Simulation summary

At the r2SCAN+rVV10 level, mitrofanovite Pt3Te4 (for T = 600 K) shows a median vg of heat-carrying phonons along the κ_max direction of 1.4 km/s and a median lifetime of heat-carrying phonons along the direction of highest thermal conductivity of 12 ps.
According to r²SCAN, orthorhombic Y3ONTe2 (Pnma) (for T = 600 K) has a median speed of heat-carrying phonons along the lowest-κ direction of 1.6 km/s and a κ-weighted median phonon lifetime for transport along the least conductive direction of 7.3 ps.